Calculated properties

compound & space group & system & method & remark & spin density integrated over the atom's Voronoi cell [electrons] & d-orbital spin population in the atom's PAW sphere [electrons] \\
\hline
orthorhombic HfO₂ (hafnia) & Pca2₁ & Ta_Hf-Hᵢ associate, charge -3, spin 1/2, about C1 symmetry, nucleus: Hf with 7 O at 2.06 to 2.19 Å, 3.48 Å from the atom with the most spin & HSE06 & the electron may be partly the host's own & 0.006 & 0.006 \\